Simulation summary

HSE06 predicts that intermetallic YAu (P6$_3$/mmc, No. 194) has a calculated E$_{gap}$ of 0.00 eV. r2SCAN+rVV10 predicts that intermetallic RuCu$_4$Al$_5$ (P4/mmm, No. 123) has a calculated E$_{gap}$ of 0.00 eV. PBEsol gives intermetallic LaPd$_2$Ga (P6$_3$/mmc, No. 194) (with the lattice vectors of ScPd$_2$Ga) an electrical resistivity at 300 K of 16.1 μΩ·cm. HISS gives In$_2$SbSe (P4/mmm, No. 123) a bulk modulus B of 62 GPa. PBEsol gives PtZnGe$_4$N$_4$ (P4$_2$/mcm, No. 132) (remark: without LO-TO splitting) an ω$_{max}$(Γ) of 1125 cm⁻¹. r2SCAN predicts that GeHfO$_4$ (P2$_1$/c, No. 14) has a lowest zone-center optical phonon frequency (negative if imaginary) of 61.75 cm⁻¹, an orientation-averaged phonon thermal conductivity at room temperature of 7.105 W/(m·K) and a mean phonon thermal conductivity κ$_{ph}$ at room temperature, excluding phonon-isotope scattering of 7.156 W/(m·K). r2SCAN+D4 gives InAlPAs (Pmm2, No. 25) an atomic volume of 24.0 Å^3/atom. MACE-MPA-0 (machine-learned potential) predicts that MoCd4 (Im-3m) (on the lattice of MoIn4) has a lowest zone-center optical phonon frequency (negative if imaginary) of 18.00 cm⁻¹.